Calculated properties

At the DFT-r2SCAN level, Pd8V3Ti in #12 shows a density of 10.14 g/cm³, a mean distance to the nearest neighbour of 2.647 Å, a lattice constant a of 9.093 Å, a lattice constant b of 8.335 Å, a lattice constant c of 4.648 Å and a β of the conventional cell of 102.1 °.
At the DFT-PBEsol level, ZnSr2Sb2 in #36 shows a density of 5.159 g/cm³, a mean distance to the nearest neighbour of 2.960 Å, a lattice constant a of 4.628 Å, a lattice constant b of 17.28 Å, a lattice constant c of 7.795 Å and a mean distance from Zn to its 4 nearest neighbours of 2.798 Å.
According to r2SCAN+D3(BJ), SnTiPtSe6 in P312 has a density of 6.412 g/cm³, a mean distance to the nearest neighbour of 2.550 Å, a lattice constant a of 6.394 Å, a lattice constant c of 6.112 Å, a mean distance from Pt to its 6 nearest neighbours of 2.525 Å and a mean distance from Ti to its 6 nearest neighbours of 2.584 Å.
According to DFT-HSE06, Mg4N2HF in #74 has a density of 2.731 g/cm³, a mean distance to the nearest neighbour of 2.158 Å, a lattice constant a of 6.273 Å, a lattice constant b of 6.283 Å, a lattice constant c of 8.961 Å and a mean distance from F to its 6 nearest neighbours of 2.384 Å.
According to DFT-PBEsol, Cs2Rb4Au6Sb3As in Pm has a density of 7.190 g/cm³, a mean distance to the nearest neighbour of 3.006 Å, a lattice constant a of 8.086 Å, a lattice constant b of 6.438 Å, a lattice constant c of 10.35 Å and a β of the conventional cell of 107.1 °.
According to DFT-PBEsol, MnFe5 in P6/mmm has a density of 9.214 g/cm³, a mean distance to the nearest neighbour of 2.265 Å, a lattice constant a of 3.809 Å, a lattice constant c of 4.792 Å, a mean distance from Fe to its 11 nearest neighbours of 2.418 Å and a mean distance from Mn to its 11 nearest neighbours of 2.486 Å.
According to DFT-r2SCAN, Pb2InLa6 in #189 has a density of 7.279 g/cm³, a mean distance to the nearest neighbour of 3.356 Å, a lattice constant a of 8.851 Å, a lattice constant c of 4.582 Å and a mean distance from Pb to its 9 nearest neighbours of 3.435 Å.
According to DFT-r2SCAN, Al3InAs2P2 in #25 has a density of 3.703 g/cm³, a mean distance to the nearest neighbour of 2.421 Å, a lattice constant a of 4.017 Å, a lattice constant b of 8.019 Å, a lattice constant c of 5.674 Å and a mean distance from As to its 4 nearest neighbours of 2.485 Å.